Calculated properties

## the aqueous cleavage of the Si-F bond of Si(OH)F2-F by water (helped by HF), 3 further explicit waters, etchant at 1 mol/L, associative path
DLPNO-CCSD(T)/CBS//B3LYP-D4 plus ωB97M-V/SMD solvation results
remark: this method missed its lab check
G(reactant complex) − G(separated reactants) at 25 °C: 24.2 kJ/mol
G(TS1) − G(separated reactants) for Si–O formation at 25 °C: 38.7 kJ/mol

## Sn silicate Sn-O scission by OH⁻ (SnF3-OSi(OH)3 cluster, aqueous phase), 3 further explicit waters, etchant at 1 mol/L, hydrolysis
r2SCAN-D4/SMD//B3LYP-D4 results
remark: this method missed its lab check; includes the metal's uptake of water; the metal may hold too few waters; forms with a further bridge, which can be much lower, were left out
G(reactant complex) − G(separated reactants) at 25 °C: -210.5 kJ/mol
ΔG‡ (Sn–O cleavage, 25 °C, vs. separated reactants): -159.0 kJ/mol
product-complex free energy at 25 °C, referenced to the free reactants: -199.6 kJ/mol

## the aqueous cleavage of the Ga-P bond of Ga(OH)2(H2O)-PH2 (a cluster model of GaP) by HF, 3 further explicit waters, etchant at 1 mol/L, direct path with no adduct
DLPNO-CCSD(T)/CBS//B3LYP-D4 plus ωB97M-V/SMD solvation results
remark: this method missed its lab check; includes the metal's uptake of water; the metal may hold too few waters
G(reactant complex) − G(separated reactants) at 25 °C: -2.6 kJ/mol
ΔG(TS1) vs. separated reactants (H transfer, 25 °C): 48.4 kJ/mol
G(intermediate) − G(separated reactants) at 25 °C (bond intact, no new metal-bound group other than water): 19.7 kJ/mol
Gibbs energy of the second transition state relative to the separated reactants (Ga-F forms, Ga-P breaks and H transfer, 25 °C): 42.3 kJ/mol
product-complex free energy at 25 °C, referenced to the free reactants: -26.6 kJ/mol

## HF attack on an In(OH)2(H2O)-PH2 cluster representing InP with In–P bond rupture in aqueous medium, 4 further explicit waters, etchant at 1 mol/L, a path on which the metal first binds the new group
r2SCAN-D4/SMD//B3LYP-D4 results
remark: this method missed its lab check; includes the metal's uptake of water; the metal may hold too few waters
G(reactant complex) − G(separated reactants) at 25 °C: -35.7 kJ/mol
ΔG(TS1) vs. separated reactants (H transfer, 25 °C): 25.8 kJ/mol
Gibbs energy of the first intermediate relative to the separated reactants, with the bond whole and no new group other than water on the metal, 25 °C: -6.8 kJ/mol
free energy of the second transition state (formation of the In–F bond) relative to the isolated reactants at 25 °C: 24.6 kJ/mol
G(INT2) − G(separated reactants) at 25 °C (bond intact, new non-aqua ligand on the metal): -16.8 kJ/mol
free energy of the third transition state (In-P bond breaking) with respect to the isolated reactants at 25 °C: -4.1 kJ/mol

## the aqueous oxidation of the Si-Ge bond of SiH(GeH3)(OH)-GeH3 (a cluster model of SiGe) by H2SO5, 3 further explicit waters, etchant at 1 mol/L, its parts already together, multistep oxidation
ωB97M-V/C-PCM//B3LYP-D4 results
remark: this method missed its lab check
G(reactant complex) − G(separated reactants) at 25 °C: 16.7 kJ/mol
ΔG‡(TS1) vs. separated reactants (Si–O formation + H transfer, 25 °C): 80.5 kJ/mol
free energy of intermediate 1 (adduct) at 25 °C with respect to the separated reactants: 61.0 kJ/mol
Gibbs energy ΔG of transition state 2 (transfer of hydrogen) relative to the infinitely separated reactants at 25 °C: 61.7 kJ/mol
Gibbs energy ΔG of the 2nd intermediate (addition complex) relative to the infinitely separated reactants at 25 °C: 49.2 kJ/mol
product-complex free energy at 25 °C, referenced to the free reactants: -438.9 kJ/mol

## hydrolytic cleavage of the silicon–germanium bond of the SiGe model compound Si(OH)3-GeH3 facilitated by aqueous H3PO4, 3 further explicit waters, etchant at 1 mol/L, associative path
ωB97M-V/SMD//B3LYP-D4 results
remark: this method missed its lab check
G(reactant complex) − G(separated reactants) at 25 °C: 16.9 kJ/mol
G(TS1) − G(separated reactants) for Si–O formation at 25 °C: 66.2 kJ/mol
free energy of intermediate 1 (adduct) at 25 °C with respect to the separated reactants: 65.7 kJ/mol
Gibbs free energy of TS2 (Si–Ge bond cleavage with H transfer) relative to the separated reactants at 25 °C: 89.7 kJ/mol
ΔG of the second intermediate vs. separated reactants (bond broken, new group bound to the center, 25 °C): 67.6 kJ/mol
Gibbs free energy of TS3 (2 H transfers) relative to the separated reactants at 25 °C: 68.7 kJ/mol

## In(NH2)2(NH3)–NHIn(NH2)2(NH3) + H2O (aqueous In–N cleavage, InN cluster model), 3 further explicit waters, in pure water, hydrolysis
r2SCAN-D4/SMD//B3LYP-D4 results
remark: this method missed its lab check; includes the metal's uptake of water; the metal may hold too few waters; forms with a further bridge, which can be much lower, were left out
G(reactant complex) − G(separated reactants) at 25 °C: -211.8 kJ/mol
ΔG‡ (In–N cleavage, 25 °C, vs. separated reactants): -169.7 kJ/mol
product-complex free energy at 25 °C, referenced to the free reactants: -183.9 kJ/mol

## breaking of the Ge–O bond of cluster Ge(GeH3)2(OH)–OGeH3 (model of the native oxide on germanium) by HCl in water, 3 further explicit waters, etchant at 1 mol/L, its parts already together, associative path
LC-ωPBE-D3(BJ)/SMD//B3LYP-D4 results
remark: this method missed its lab check
G(reactant complex) − G(separated reactants) at 25 °C: 6.1 kJ/mol
ΔG‡(TS1) vs. separated reactants (Ge–Cl formation + H transfer, 25 °C): 20.5 kJ/mol
ΔG_IM relative to the sum of the isolated reactants (adduct intermediate, T = 25 °C): 10.9 kJ/mol
product-complex free energy at 25 °C, referenced to the free reactants: -6.7 kJ/mol